First-principles data

Compound	Space group	Case	Functional	Result
niobium digermanide (NbGe2)	I4/mmm	-	PBEsol	density of states within about 0.2 eV of the Fermi energy 0.308 states/eV per atom; average Fermi velocity 6.908 10⁵ m/s; VRH shear modulus G 124.9 GPa; Young's modulus (Voigt–Reuss–Hill average) 295.7 GPa; C11 249.8 GPa; C12 126.0 GPa
Ti3Sn	Pm-3m	+1% uniaxial strain along [111]	HSE06	density of states within about 0.2 eV of the Fermi energy 0.844 states/eV per atom; energy relative to the unstrained structure 1.388 meV per atom; σ (uniaxial, tension positive) 2.395 GPa
Cd2GeSiBi4	I-4	3 GPa	MGGAC	density of states within about 0.2 eV of the Fermi energy 0.006 states/eV per atom
LiMgLaPd2	I-4m2	+1.6% uniaxial deformation along [100], cell otherwise fixed	PBEsol	density of states within about 0.2 eV of the Fermi energy 0.487 states/eV per atom; energy relative to the unstrained structure 1.471 meV per atom; σ (uniaxial, tension positive) 1.479 GPa
Ge4Sn	R3m	-	r2SCAN	density of states within about 0.2 eV of the Fermi energy 0.031 states/eV per atom
Y4RuZn3	P4/mmm	on the lattice of Y4RuCu3	r2SCAN	density of states within about 0.2 eV of the Fermi energy 0.749 states/eV per atom
IrNiCuAl3	P4mm	-	r2SCAN-L	density of states within about 0.2 eV of the Fermi energy 0.229 states/eV per atom
RuWCN	Pmn21	-	LAK	density of states within about 0.2 eV of the Fermi energy 0.409 states/eV per atom